{"formula": "C₉H₁₁CdClN₆O", "sg": "P1̄", "xc": "r2SCAN with spin–orbit coupling", "spin splitting ΔE_VB [meV]": 0.00, "valence-band spin-splitting coefficient α [eV Å]": 0.00, "energy separation of the spin-split conduction bands [meV]": 0.00, "coefficient α of the linear-in-k spin splitting in the conduction band [eV Å]": 0.00}
{"formula": "C₆H₈N₄S", "sg": "C2/c", "xc": "r2SCAN with spin–orbit coupling", "spin splitting ΔE_VB [meV]": 0.00, "valence-band spin-splitting coefficient α [eV Å]": 0.00, "energy separation of the spin-split conduction bands [meV]": 0.00, "coefficient α of the linear-in-k spin splitting in the conduction band [eV Å]": 0.00}
{"formula": "AuK₂RbO₂", "sg": "Pnnm", "xc": "r2SCAN with spin–orbit coupling", "spin splitting ΔE_VB [meV]": 0.00, "valence-band spin-splitting coefficient α [eV Å]": 0.00, "energy separation of the spin-split conduction bands [meV]": 0.00, "coefficient α of the linear-in-k spin splitting in the conduction band [eV Å]": 0.00}
{"formula": "Ga₃InN₄", "sg": "P3m1", "xc": "r2SCAN with spin–orbit coupling", "spin splitting ΔE_VB [meV]": 0.00, "energy separation of the spin-split conduction bands [meV]": 0.00}